Computed values

| formula | space group | case | functional | result |
|---|---|---|---|---|
| Al8C3N4 | R-3m | As substituting for Al (next to 1 N), 1 in 24 | r2SCAN+D4 | electronic density of states near the Fermi level (within about 0.4 eV) 0.123 states/eV per atom |
| Ca2YAu3 | Cmmm | (010) surface, 22.8 Å film | PBEsol | vacuum work function 3.01 eV |